DFT results

We ran r²SCAN+rVV10 on polar orthorhombic ZrO2 (space group 29) with a cation-site Ti fraction of 6.25% ((111) film, -1% epitaxial strain, one Zr30Ti2O64 SQS supercell) and found that its ρ is 6.031 g/cm^3 and its effective frequency of the polar phonons is 306 cm-1.
We ran r²SCAN+rVV10 on wurtzite AlN with Zn on 8.33% of the cation sites and O on 8.33% of the anion sites (zero stress, one Al44Zn4N44O4 special quasirandom structure (SQS)) and found that its ρ is 3.518 g/cm^3, its effective polar phonon frequency perpendicular to c is 646 cm-1 and its effective polar-mode frequency along the c-axis is 596 cm-1.
When P21/c ZrO2 with 6.25% of the cations replaced by La, charge-balanced by O vacancies at 1.56% site concentration (Zr30La2O63 SQS supercell, one configuration, matched to the polar phase's (111) plane at +1% biaxial strain, own lowest-energy orientation) is calculated with r²SCAN+rVV10, the ρ is 6.112 g/cm^3 and the effective frequency of the polar phonons is 326 cm-1.
We ran rev-vdW-DF2 on solid Ru(C5H7O3)3 (C5H7O3 has SMILES COC(=O)C=C(C)[O-]) (molecular crystal, space group P-1, 2 formula units per primitive cell, hypothetical packing copied from the Al analogue) and found that its mass density is 1.644 g/cm^3.
We ran rev-vdW-DF2 on solid Mo(C5H12N2S)2(CO)4 (C5H12N2S has SMILES CN(C)C(=S)N(C)C) (molecular crystal in the P-1 structure, primitive cell of 2 formula units) and found that its mass density is 1.541 g/cm^3.
When P21/c ZrO2 with 3.12% of the cations replaced by Be, charge-balanced by O vacancies at 1.56% site concentration (Zr31BeO63 SQS supercell, one configuration, matched to the polar phase's (001) plane at -2% biaxial strain, own lowest-energy orientation) is calculated with r²SCAN+rVV10, the ρ is 5.860 g/cm^3 and the effective frequency of the polar phonons is 365 cm-1.
When Hf0.5Zr0.5O2:Be (Pca2₁, 3.12% cation-site substitution, 1.56% of O sites vacant for charge balance) ((111) film, 0% epitaxial strain, one Zr16Hf15BeO63 SQS supercell) is calculated with r²SCAN+rVV10, the ρ is 7.964 g/cm^3 and the effective frequency of the polar phonons is 309 cm-1.
When solid PbBr2 (chain structure, space group Pnma, 4 formula units per primitive cell) is calculated with rev-vdW-DF2, the mass density is 6.643 g/cm^3, the shortest unit-cell edge is 4.737 Å, the intermediate unit cell dimension is 8.019 Å and the max(a, b, c) is 9.659 Å.
We ran r²SCAN+rVV10 on Y-doped wurtzite Al0.67Sc0.33N with Y on 16.7% of cation sites ((0001) film, -3% epitaxial strain, one Al24Sc16Y8N48 SQS supercell) and found that its ρ is 3.858 g/cm^3, its effective polar phonon frequency perpendicular to c is 568 cm-1 and its effective polar-mode frequency along the c-axis is 471 cm-1.
We ran r²SCAN+rVV10 on polar orthorhombic ZrO2 (space group 29) with a cation-site Ce fraction of 9.38% (zero stress, one Zr29Ce3O64 special quasirandom structure (SQS)) and found that its ρ is 6.130 g/cm^3 and its effective frequency of the polar phonons is 291 cm-1.
When a random distribution of aluminum vacancies in cubic ScAl (Pm-3m) (c = 6.1/100 per lattice site, or 12% relative to Al sites only) is calculated with GGA-PBEsol, the mass density is 3.08 g/cm^3 and the volumetric strain with respect to the ideal crystal with an equal number of sites (error bar of at least 0.5 percentage points) is -1.7 %.
We ran r²SCAN+rVV10 on monoclinic (P21/c) ZrO2 with Ga on 6.25% of the cation sites and Ta on 6.25% of the cation sites (stress-free, one quasi-random Zr28Ga2Ta2O64 cell) and found that its ρ is 6.105 g/cm^3 and its effective frequency of the polar phonons is 344 cm-1.
We ran r²SCAN+rVV10 on layer-doped Pca21 ZrO2 (Y cation fraction 12.5%, adjacent cation planes parallel to the ab plane filled in succession, charge compensated by vacancies on 3.12% of the O sublattice) (fully relaxed Zr28Y4O62 supercell) (remark: the polar phase is strongly distorted) and found that its ρ is 5.885 g/cm^3 and its effective frequency of the polar phonons is 249 cm-1.
When Nd-doped wurtzite AlN with Nd on 25% of cation sites (zero stress, one Al36Nd12N48 special quasirandom structure (SQS)) is calculated with r²SCAN+rVV10, the ρ is 4.729 g/cm^3, the effective polar phonon frequency perpendicular to c is 513 cm-1 and the effective polar-mode frequency along the c-axis is 458 cm-1.
We ran r²SCAN+rVV10 on polar orthorhombic (space group No. 29, Pca2_1) Hf0.5Zr0.5O2 containing W on 12.5% of cation sites and compensating cation-site vacancies on 6.25% of cation sites (zero stress, one Zr14Hf12W4O64 special quasirandom structure (SQS)) (remark: the polar phase is strongly distorted) and found that its ρ is 7.825 g/cm^3 and its effective frequency of the polar phonons is 290 cm-1.
We ran r²SCAN+rVV10 on the P21/c monoclinic phase of HfO2 with Si dopants occupying 3.12% of cation sites (zero stress, one Hf31SiO64 special quasirandom structure (SQS)) and found that its ρ is 10.001 g/cm^3 and its effective frequency of the polar phonons is 347 cm-1.
When polar orthorhombic (Pca21) ZrO2 with Ce on 6.25% of the cation sites ((001) film at 0% biaxial strain, one quasi-random Zr30Ce2O64 cell) is calculated with r²SCAN+rVV10, the ρ is 6.100 g/cm^3 and the effective frequency of the polar phonons is 297 cm-1.
We ran r²SCAN+rVV10 on Hf0.5Zr0.5O2:Sc (Pca2₁, 6.25% cation-site substitution, 1.56% of O sites vacant for charge balance) ((001) film, -2% epitaxial strain, one Hf15Zr15Sc2O63 SQS supercell) and found that its ρ is 8.185 g/cm^3 and its effective frequency of the polar phonons is 325 cm-1.
We ran r²SCAN+rVV10 on monoclinic (P21/c) Hf0.5Zr0.5O2 with Zn on 3.12% of the cation sites and compensating vacancies on 1.56% of the O sites (clamped to the polar phase's (001) plane at +2% biaxial strain, in its own lowest orientation, one quasi-random Zr16Hf15ZnO63 cell) and found that its ρ is 7.773 g/cm^3 and its effective frequency of the polar phonons is 346 cm-1.
We ran rev-vdW-DF2 on solid Lu(C5H5)3 (molecular crystal, space group P212121, 4 formula units per primitive cell, hypothetical packing copied from the Yb analogue) and found that its mass density is 2.159 g/cm^3, its shortest unit-cell edge is 7.853 Å, its intermediate unit cell dimension is 8.154 Å, its max(a, b, c) is 17.791 Å and its Γ-point frequency of the lowest optical branch is 26 cm-1.
When HfO2:In (Pca2₁, 6.25% cation-site substitution, 1.56% of O sites vacant for charge balance) (zero stress, one Hf30In2O63 special quasirandom structure (SQS)) is calculated with r²SCAN+rVV10, the ρ is 10.275 g/cm^3 and the effective frequency of the polar phonons is 309 cm-1.
When solid Ru(C5H5)(CO)2Cl (molecular crystal, space group P21/c, 4 formula units per primitive cell) is calculated with rev-vdW-DF2, the mass density is 2.102 g/cm^3, the unique-axis cell parameter is 10.431 Å and the Γ-point frequency of the lowest optical branch is 22 cm-1.
We ran rev-vdW-DF2 on solid In(C17H30N3)(Me)2 (C17H30N3 has SMILES C1CCC(N=C([N-]C2CCCCC2)N2CCCC2)CC1) (molecular crystal, space group Pbcn, 4 formula units per primitive cell, hypothetical packing copied from the Al analogue) (remark: the real compound may be bridged, and far less volatile) and found that its mass density is 1.461 g/cm^3, its shortest unit-cell edge is 9.889 Å, its intermediate unit cell dimension is 10.403 Å and its max(a, b, c) is 18.616 Å.
When P21/c ZrO2 with 3.12% of the cations replaced by Mn, charge-balanced by O vacancies at 1.56% site concentration (zero stress, one Zr31MnO63 special quasirandom structure (SQS)) is calculated with r²SCAN+rVV10, the ρ is 5.754 g/cm^3 and the effective frequency of the polar phonons is 348 cm-1.